DFT results

| Compound | Symmetry | Method | Result |
|---|---|---|---|
| UHg2RbI6 | No. 148 | r2SCAN+U | magnitude of the I quadrupole coupling constant 322 MHz; highest-frequency I NQR line 96.6 MHz |
| KNaGa<sub>2</sub>Cl<sub>8</sub> | R-3, rhombohedral | r2SCAN+rVV10 | magnitude of the Na quadrupole coupling constant 0.213 MHz; highest-frequency Na NQR line 0.107 MHz; V<sub>zz</sub>(Ga) -0.28 ×10²¹ V/m²; EFG asymmetry parameter η at the Ga site 0.00; magnitude of the Ga quadrupole coupling constant 1.14 MHz; highest-frequency Ga NQR line 0.569 MHz |
| LiBiO<sub>2</sub> | Ibam, orthorhombic | r2SCAN+rVV10 | magnitude of the Bi quadrupole coupling constant 734 MHz; highest-frequency Bi NQR line 115 MHz |
| Pd<sub>12</sub>Cu<sub>6</sub>Bi | R-3, rhombohedral | r²SCAN | magnitude of the Bi quadrupole coupling constant 79.1 MHz; highest-frequency Bi NQR line 13.2 MHz |
| Sc3CoGa3Sn2 | P-62m | r²SCAN | magnitude of the Co quadrupole coupling constant 44.2 MHz; highest-frequency Co NQR line 9.47 MHz; V<sub>zz</sub>(Ga) -8.94 ×10²¹ V/m²; EFG asymmetry parameter η at the Ga site 0.24; magnitude of the Ga quadrupole coupling constant 37.0 MHz; highest-frequency Ga NQR line 18.7 MHz |
| Mn<sub>2</sub>VSe<sub>4</sub> | C2/m, monoclinic | r²SCAN | magnitude of the V quadrupole coupling constant 2.32 MHz; highest-frequency V NQR line 0.478 MHz |
| La2MgSn9 | P4/mmm | r²SCAN | magnitude of the Mg quadrupole coupling constant 0.514 MHz; highest-frequency Mg NQR line 0.154 MHz |
| BaLa2Ag2In2 | R-3m | r²SCAN | magnitude of the La quadrupole coupling constant 32.3 MHz; highest-frequency La NQR line 6.92 MHz; V<sub>zz</sub>(Ag) 11.7 ×10²¹ V/m²; EFG asymmetry parameter η at the Ag site 0.00; V<sub>zz</sub>(In) 4.15 ×10²¹ V/m²; EFG asymmetry parameter η at the In site 0.00 |
| MgPdIn | I4mm | r²SCAN | magnitude of the Pd quadrupole coupling constant 33.8 MHz; highest-frequency Pd NQR line 10.1 MHz; V<sub>zz</sub>(In) -7.66 ×10²¹ V/m²; EFG asymmetry parameter η at the In site 0.00; magnitude of the In quadrupole coupling constant 143 MHz; highest-frequency In NQR line 23.8 MHz |
| Tl2ZnGeCl6 | R-3 | r2SCAN+rVV10 | magnitude of the Cl quadrupole coupling constant 23.4 MHz; highest-frequency Cl NQR line 11.7 MHz |
| Zr4In2BN | P-3m1 | r²SCAN | magnitude of the B quadrupole coupling constant 0.183 MHz; highest-frequency B NQR line 0.092 MHz; V<sub>zz</sub>(N) -0.59 ×10²¹ V/m²; EFG asymmetry parameter η at the N site 0.00; magnitude of the N quadrupole coupling constant 0.290 MHz; highest-frequency N NQR line 0.218 MHz |
| Ca<sub>2</sub>NiCoSi<sub>4</sub>O<sub>12</sub> | C2, monoclinic | r2SCAN+U | magnitude of the Co quadrupole coupling constant 102 MHz; highest-frequency Co NQR line 21.5 MHz |
| Sr<sub>2</sub>CaAl<sub>9</sub> | R-3m, rhombohedral | r²SCAN | magnitude of the Ca quadrupole coupling constant 0.855 MHz; highest-frequency Ca NQR line 0.183 MHz |
| Zr<sub>4</sub>CrBi<sub>2</sub> | I4/mcm, tetragonal | r²SCAN | magnitude of the Cr quadrupole coupling constant 3.71 MHz; highest-frequency Cr NQR line 1.86 MHz; V<sub>zz</sub>(Bi) 30.6 ×10²¹ V/m²; EFG asymmetry parameter η at the Bi site 0.30; magnitude of the Bi quadrupole coupling constant 312 MHz; highest-frequency Bi NQR line 51.6 MHz |
| Sr2CoWO6 | C2/m | r2SCAN+U | magnitude of the Co quadrupole coupling constant 105 MHz; highest-frequency Co NQR line 22.5 MHz; V<sub>zz</sub>(W) 2.55 ×10²¹ V/m²; EFG asymmetry parameter η at the W site 0.50 |
| UCr2K2Te6 | No. 12 | r2SCAN+rVV10 | magnitude of the Cr quadrupole coupling constant 2.31 MHz; highest-frequency Cr NQR line 1.16 MHz |
| LaNiZn<sub>2</sub> | Cmcm, orthorhombic | r²SCAN | magnitude of the Ni quadrupole coupling constant 37.3 MHz; highest-frequency Ni NQR line 18.6 MHz; V<sub>zz</sub>(Zn) 2.95 ×10²¹ V/m²; EFG asymmetry parameter η at the Zn site 0.30; magnitude of the Zn quadrupole coupling constant 8.69 MHz; highest-frequency Zn NQR line 2.56 MHz |
| ThCoGe | Cmcm, orthorhombic | r²SCAN | magnitude of the Co quadrupole coupling constant 70.2 MHz; highest-frequency Co NQR line 15.0 MHz; V<sub>zz</sub>(Ge) 4.30 ×10²¹ V/m²; EFG asymmetry parameter η at the Ge site 0.30; magnitude of the Ge quadrupole coupling constant 20.4 MHz; highest-frequency Ge NQR line 3.37 MHz |
| Hf3CoPd2Zn3 | P-62m | r²SCAN | magnitude of the Co quadrupole coupling constant 22.1 MHz; highest-frequency Co NQR line 4.73 MHz; V<sub>zz</sub>(Pd) 0.22 ×10²¹ V/m²; EFG asymmetry parameter η at the Pd site 0.00; magnitude of the Pd quadrupole coupling constant 3.47 MHz; highest-frequency Pd NQR line 1.04 MHz |
| SrPdGe2Si | I4mm | r²SCAN | magnitude of the Pd quadrupole coupling constant 61.3 MHz; highest-frequency Pd NQR line 18.4 MHz; V<sub>zz</sub>(Ge) 8.94 ×10²¹ V/m²; EFG asymmetry parameter η at the Ge site 0.86; magnitude of the Ge quadrupole coupling constant 42.4 MHz; highest-frequency Ge NQR line 6.62 MHz |
| BaIrCuGa | R3m, rhombohedral | r²SCAN | magnitude of the Cu quadrupole coupling constant 37.2 MHz; highest-frequency Cu NQR line 18.6 MHz; V<sub>zz</sub>(Ga) 14.4 ×10²¹ V/m²; EFG asymmetry parameter η at the Ga site 0.00; magnitude of the Ga quadrupole coupling constant 59.6 MHz; highest-frequency Ga NQR line 29.8 MHz |
| Ca2Cu2Zn3 | C2/m | r²SCAN | magnitude of the Cu quadrupole coupling constant 26.5 MHz; highest-frequency Cu NQR line 13.4 MHz |
| Ba<sub>2</sub>BiAs<sub>2</sub> | Immm, orthorhombic | r2SCAN+rVV10 | magnitude of the Bi quadrupole coupling constant 1300 MHz; highest-frequency Bi NQR line 217 MHz; V<sub>zz</sub>(As) 23.8 ×10²¹ V/m²; EFG asymmetry parameter η at the As site 0.93; magnitude of the As quadrupole coupling constant 179 MHz; highest-frequency As NQR line 102 MHz |
| C<sub>8</sub>H<sub>7</sub>IO | Cc, monoclinic | r2SCAN+rVV10 | magnitude of the I quadrupole coupling constant 1840 MHz; highest-frequency I NQR line 550 MHz |
| SrCu<sub>2</sub>GaF<sub>8</sub> | P-1, triclinic | r2SCAN+U | magnitude of the Cu quadrupole coupling constant 30.2 MHz; highest-frequency Cu NQR line 16.7 MHz; V<sub>zz</sub>(Ga) -2.43 ×10²¹ V/m²; EFG asymmetry parameter η at the Ga site 0.95; magnitude of the Ga quadrupole coupling constant 10.0 MHz; highest-frequency Ga NQR line 5.71 MHz |
| SrAlTaO<sub>5</sub> | C2/c, monoclinic | r²SCAN | magnitude of the Al quadrupole coupling constant 2.29 MHz; highest-frequency Al NQR line 0.618 MHz; V<sub>zz</sub>(Ta) 12.7 ×10²¹ V/m²; EFG asymmetry parameter η at the Ta site 0.90; magnitude of the Ta quadrupole coupling constant 973 MHz; highest-frequency Ta NQR line 190 MHz |
| Mg<sub>5</sub>InAl<sub>2</sub> | I4/mcm, tetragonal | r²SCAN | magnitude of the Al quadrupole coupling constant 2.04 MHz; highest-frequency Al NQR line 0.608 MHz |
| Rb<sub>2</sub>GaAlTe<sub>4</sub> | Fddd, orthorhombic | r2SCAN+rVV10 | magnitude of the Ga quadrupole coupling constant 2.10 MHz; highest-frequency Ga NQR line 1.06 MHz; V<sub>zz</sub>(Al) -0.128 ×10²¹ V/m²; EFG asymmetry parameter η at the Al site 0.74; magnitude of the Al quadrupole coupling constant 0.453 MHz; highest-frequency Al NQR line 0.125 MHz |
| Ba<sub>2</sub>MgZn<sub>3</sub>Si<sub>4</sub> | P-4m2, tetragonal | r²SCAN | magnitude of the Mg quadrupole coupling constant 3.73 MHz; highest-frequency Mg NQR line 1.12 MHz |
| KScSiSe<sub>4</sub> | P2<sub>1</sub>/m, monoclinic | r2SCAN+rVV10 | magnitude of the Sc quadrupole coupling constant 16.0 MHz; highest-frequency Sc NQR line 3.14 MHz; V<sub>zz</sub>(Si) 0.91 ×10²¹ V/m²; EFG asymmetry parameter η at the Si site 0.81 |
| Na<sub>3</sub>Sc<sub>2</sub>InS<sub>6</sub> | C2/m, monoclinic | r²SCAN | magnitude of the In quadrupole coupling constant 6.26 MHz; highest-frequency In NQR line 1.04 MHz |
| Hf<sub>6</sub>CoGa<sub>2</sub> | P-62m, hexagonal | r²SCAN | magnitude of the Ga quadrupole coupling constant 39.0 MHz; highest-frequency Ga NQR line 19.5 MHz |